Simulation summary

Compound; Space group; Case; Theory; Remark; Result
Hf4NbC5; I4/m; -; r2SCAN+SOC; -; density of states within about 0.2 eV of the Fermi level 0.184 states/eV per atom
Fe5GaGe2; I4/mmm; -; GGA-PBEsol; -; "shear modulus (Hill average) 118.4 GPa; Young's modulus (Hill average) 303.2 GPa; elastic constant C11 350.1 GPa; elastic constant C12 172.9 GPa; elastic constant C13 169.2 GPa; elastic constant C33 351.3 GPa"
PdTa; #129; -; EAM (force field); doubtful: it relaxed to a cell whose proportions differ from the given one's by over 8%; volume 17.1 Å³ per atom
ordered Hf0.4Zr0.6Se0.8Te1.2; #8; -; r2SCAN+D3(BJ); -; "lattice constant a 24.19 Å; lattice constant b 3.886 Å; lattice constant c 9.449 Å; density 6.562 g/cm³; mean distance to the nearest neighbour 2.752 Å; β of the conventional cell 102.6 °"
Al6CuPt; #123; under 12 GPa; r2SCAN meta-GGA; -; volume 13.7 Å³ per atom
Ba2Pb2As2O; I4/mmm; -; MACE-MPA-0 (machine-learned potential); -; lowest optical phonon at the zone centre (negative if imaginary) -65.97 cm⁻¹
ordered Cd0.625Hg0.375S0.875Te0.125; #8; -; PET-OMat-S (machine-learned potential); without LO-TO splitting; highest zone-center phonon frequency 271 cm⁻¹
AgSnY; #186; (0001) plane strained biaxially by +3.6%, remaining dimensions unchanged; SevenNet-0 (machine-learned potential); -; "energy relative to the unstrained cell 30.93 meV/atom; mean in-plane stress, positive in tension 5.101 GPa"